Computed values

| compound | symmetry | case | method | remark | ⁴⁷Ti hyperfine matrix eigenvalue with the smallest absolute value [MHz] | ⁴⁷Ti principal hyperfine coupling constant (intermediate in magnitude) [MHz] | ⁴⁷Ti hyperfine matrix eigenvalue with the largest absolute value [MHz] | a_iso^core(⁴⁷Ti) [MHz] |
|---|---|---|---|---|---|---|---|---|
| rutile (titanium dioxide) | - | Al-vacancy pair (Al_Ti–V_O), charge +2, spin 1/2, about C1 symmetry, nucleus: Ti with 6 O at 1.87 to 2.18 Å, 2.18 Å from the atom with the most spin | HSE06 | - | 2.46 | 2.76 | 2.96 | -0.81 |
| tetragonal strontium titanate | I4/mcm | substitutional Al on the Ti site, charge 0, spin 1/2, about C1 symmetry, nucleus: Ti with 6 O at 1.82 to 2.16 Å, 2.16 Å from the atom with the most spin | HSE06 | this charge is never the stable one; some of the distortion may be the host's own | 2.09 | 2.51 | 2.69 | -0.87 |
| monoclinic gallium oxide | - | Ti-vacancy pair (Ti_Ga–V_Ga), charge 0, spin 1, on the Ga site with 4 O at a mean 1.84 Å and the Ga site with 4 O at a mean 1.84 Å, about C2h symmetry, nucleus: Ti with 6 O at 1.96 to 1.97 Å, part of the defect, 3.71 Å from the atom with the most spin | HSE06 | transition-metal guests' couplings missed their lab check | -0.12 | 0.16 | 0.16 | -0.02 |